Calculated properties

When Hf2Si (I4/mcm) is calculated with DFT (PBEsol), the ΔH_f is -0.8 eV per atom. In experiments on it, the formation enthalpy is -188.3 kJ/mol.
We ran DFT (PBEsol) on hexagonal tantalum phosphide (TaP) (P-6m2) and found that its ΔH_f is -1.0 eV per atom.
We ran DFT (PBE) on tetragonal copper palladium hydride (Cu2PdH2) (I4/mmm) and found that its ΔH_f is 0.0 eV per atom.
We ran DFT (PBEsol) on trigonal titanium tungsten nitride (TiWN) (P3m1) and found that its ΔH_f is -0.9 eV per atom.
We ran PET-OMat-S (machine-learned potential) on trigonal CNTaZr (P3m1) and found that its ΔH_f is -1.1 eV per atom.
We ran DFT (PBEsol) on cubic LiNi2Sn intermetallic (Fm-3m) and found that its ΔH_f is -0.3 eV per atom.
When cubic lithium cobalt germanide (LiCo2Ge) (Fm-3m) is calculated with SCAN, the ΔH_f is -0.2 eV per atom.
When trigonal C3Si2Ta (P3m1) is calculated with r²SCAN+SOC, the ΔH_f is -0.1 eV per atom.
We ran DFT (r2SCAN) on TiVC2 (R-3m) and found that its ΔH_f is -0.8 eV per atom.
When tetragonal RhIrAl2 intermetallic (P4/mmm) is calculated with DFT-LDA, the ΔH_f is -1.0 eV per atom.
We ran DFT (PBEsol) on cubic Al4N3P (P-43m) and found that its ΔH_f is -1.0 eV per atom.
We ran BLYP+D3 on tetragonal Al2AsGaSb2 (I-4m2) and found that its ΔH_f is -0.5 eV per atom.